{"formula": "Al2O3 on InGaZnO4 (both amorphous)", "case": "mean line of the regular Zn atoms inside the amorphous InGaZnO4 in a stack", "xc": "PBEsol on HSE06 geometries", "remark": "one small model of the interface", "σ of the initial-state Zn 2p core-level shifts over atoms [eV]": 0.21}
{"formula": "ZnO(11-20) capped with amorphous Al2O3", "case": "mean line of the regular Zn atoms inside the ZnO in a stack", "xc": "PBEsol on HSE06 geometries", "remark": "one small model of the interface", "σ of the initial-state Zn 2p core-level shifts over atoms [eV]": 0.03}
{"formula": "Al2O3 on In3GaZn2O8 (both amorphous)", "case": "mean line of the regular Zn atoms inside the amorphous In3GaZn2O8 in a stack", "xc": "PBEsol on HSE06 geometries", "remark": "one small model of the interface", "σ of the initial-state Zn 2p core-level shifts over atoms [eV]": 0.19}